{"compound": "Ta4Nb4SiCN4", "space_group": "C222", "system": "under biaxial strain of -1.5% in the (001) plane", "method": "PET-MAD-S 1.6 (machine-learned potential)", "strain energy E_s [meV atom⁻¹]": 7.081, "half-trace of the in-plane stress tensor (compression negative) [GPa]": -6.081}
{"compound": "C3Si2", "space_group": "R3m", "system": "under biaxial strain of -2% in the (11-20) plane", "method": "MACE-MPA-0 (machine-learned potential)", "strain energy E_s [meV atom⁻¹]": 12.02, "half-trace of the in-plane stress tensor (compression negative) [GPa]": -10.11}
{"compound": "MoN", "space_group": "P63/mmc", "system": "+1.5% biaxial strain in the (0001) plane", "method": "PET-OMat-S (machine-learned potential)", "strain energy E_s [meV atom⁻¹]": 9.422, "half-trace of the in-plane stress tensor (compression negative) [GPa]": 9.733}
{"compound": "PtPdGeSi", "space_group": "P21/m", "system": "under biaxial strain of -0.5% in the (100) plane", "method": "CHGNet 0.3.0 (machine-learned potential)", "strain energy E_s [meV atom⁻¹]": 0.226, "half-trace of the in-plane stress tensor (compression negative) [GPa]": -0.420}
{"compound": "Nb2MoVO8", "space_group": "Pm", "system": "+2% uniaxial strain along [100], other dimensions held", "method": "MACE-MPA-0 (machine-learned potential)", "remark": "doubtful: it relaxed to a cell whose proportions differ from the given one's by over 8%", "strain energy E_s [meV atom⁻¹]": 2.760, "σ_uniaxial (tensile > 0) [GPa]": 3.504}
{"compound": "ordered ZnSe0.5Te0.5", "space_group": "P3m1", "system": "under biaxial strain of -1.5% in the (11-20) plane", "method": "r2SCAN", "strain energy E_s [meV atom⁻¹]": 4.388, "half-trace of the in-plane stress tensor (compression negative) [GPa]": -1.621}
{"compound": "TiTaNi2Al4", "space_group": "Pmm2", "system": "strained +2.25% in shear between [001] and [010]", "method": "EAM (force field)", "remark": "doubtful: it relaxed to a cell whose proportions differ from the given one's by over 8%", "strain energy E_s [meV atom⁻¹]": 0.205, "τ_shear [GPa]": 0.194}
{"compound": "CoPd3Ni2", "space_group": "Amm2", "system": "under biaxial strain of +1% in the (001) plane", "method": "MACE-MPA-0 (machine-learned potential)", "strain energy E_s [meV atom⁻¹]": 2.016, "half-trace of the in-plane stress tensor (compression negative) [GPa]": 2.378}
{"compound": "Cu2ZnGeTe4", "space_group": "I-42m", "system": "(100)-plane biaxial strain: +2%, cell clamped out of plane", "method": "PET-OMat-S (machine-learned potential)", "strain energy E_s [meV atom⁻¹]": 6.857, "half-trace of the in-plane stress tensor (compression negative) [GPa]": 1.873}
{"compound": "w-boron nitride", "system": "under biaxial strain of +0.8% in the (10-10) plane", "method": "PET-OMat-S (machine-learned potential)", "strain energy E_s [meV atom⁻¹]": 2.280, "half-trace of the in-plane stress tensor (compression negative) [GPa]": 7.506}
{"compound": "HfSSe", "space_group": "P3m1", "system": "[0001] axis strained uniaxially by -4.5%", "method": "LDA", "strain energy E_s [meV atom⁻¹]": 9.613, "σ_uniaxial (tensile > 0) [GPa]": -3.063}
{"compound": "layered perovskite potassium tetrafluoronickelate(II)", "system": "strained +2.25% in shear between [100] and [001]", "method": "SevenNet-l3i5 (machine-learned potential)", "strain energy E_s [meV atom⁻¹]": 0.409, "τ_shear [GPa]": 0.375}
{"compound": "Sr2TiSnO6", "space_group": "I4/m", "system": "+1.6% uniaxial strain along [001]", "method": "CHGNet 0.3.0+D3(BJ) (machine-learned potential)", "strain energy E_s [meV atom⁻¹]": 2.029, "σ_uniaxial (tensile > 0) [GPa]": 3.050}
{"compound": "ordered Ta3Ge0.5Si0.5", "space_group": "Pm-3", "system": "(001)-plane biaxial strain: +2%, cell clamped out of plane", "method": "MACE-MPA-0 (machine-learned potential)", "strain energy E_s [meV atom⁻¹]": 18.75, "half-trace of the in-plane stress tensor (compression negative) [GPa]": 8.282}
{"compound": "PtNiGeSi", "space_group": "Pm", "system": "(100)-plane biaxial strain: +3%, cell clamped out of plane", "method": "PET-OMat-S (machine-learned potential)", "strain energy E_s [meV atom⁻¹]": 21.87, "half-trace of the in-plane stress tensor (compression negative) [GPa]": 7.353}
{"compound": "rock-salt strontium telluride", "space_group": "Fm-3m", "system": "[001] axis strained uniaxially by +1.2%", "method": "SevenNet-0 (machine-learned potential)", "strain energy E_s [meV atom⁻¹]": 0.866, "σ_uniaxial (tensile > 0) [GPa]": 0.594}